{"formula": "cubic CdTe", "case": "V_Cd, ground-state configuration in each charge state", "xc": "DFT-HSE06", "remark": "not checked against measurements", "relaxation volume (charge -2, Fermi level at the valence band top) [Å³]": -28.7, "relaxation volume (charge -2, Fermi level at the conduction band bottom) [Å³]": -56.2, "slope of the formation energy with tensile biaxial strain in the (001) plane (charge -2, Fermi level at the valence band top) [meV/%]": 50, "slope of the formation energy with tensile strain under uniaxial stress along [110] (charge -2, Fermi level at the valence band top) [meV/%]": 25}
{"formula": "rutile GeO2", "sg": "P4_2/mnm", "case": "Cd_Ge, ground-state configuration in each charge state", "xc": "DD-r2SCAN", "remark": "not checked against measurements", "relaxation volume (charge -1, Fermi level at the valence band top) [Å³]": 13.2, "relaxation volume (charge -1, Fermi level at the conduction band bottom) [Å³]": 4.8}